{"formula": "Ca3Pt2Zn2As4", "sg": "P-3m1, no. 164", "xc": "r²SCAN", "calcium 3d density of states at the Fermi energy per eV per calcium atom": 0.16, "platinum 5d density of states at the Fermi energy per eV per platinum atom": 0.53, "zinc 3d density of states at the Fermi energy per eV per zinc atom": 0.002, "arsenic 4s density of states at the Fermi energy per eV per arsenic atom": 0.012, "arsenic 4p density of states at the Fermi energy per eV per arsenic atom": 0.37}
{"formula": "BaEuZnTe3", "sg": "Cmcm, no. 63", "xc": "r2SCAN+rVV10", "barium 5d density of states at the Fermi energy per eV per barium atom": 0.004, "europium 5d density of states at the Fermi energy per eV per europium atom": 0.003, "europium 4f density of states at the Fermi energy per eV per europium atom": 0.47, "zinc 3d density of states at the Fermi energy per eV per zinc atom": 0.00, "tellurium 5s density of states at the Fermi energy per eV per tellurium atom": 0.00, "tellurium 5p density of states at the Fermi energy per eV per tellurium atom": 0.004}